DFT results

Formula, Symmetry, Method, Remark, Result
Ga3GeS3, R-3m, r2SCAN+D4, or more, hole effective mass in the heaviest direction 50 m₀
InCl, Cmcm, "r2SCAN, of the electrons alone, at long wavelengths", -, RI 2.423; refractive index anisotropy (Δn) 0.270